Calculations on the Ti adatom at the S surface of suspended single-layer Janus 2H-WSSe with HSE06 hybrid DFT (remark: such sites, shapes and spins missed their lab check) yield a height of titanium above the surface atomic plane of the 2D layer (charge state +1) of 1.55 Å, a net atomic charge of Ti from Bader analysis, charge state +1 of 1.17 e, a net spin polarization N_↑ − N_↓ in the 0 charge state of 0.0 Bohr magnetons, a d_NN(Ti–S), q = 0 of 2.12 Å and a net atomic charge of Ti from Bader analysis, charge state 0 of 1.44 e.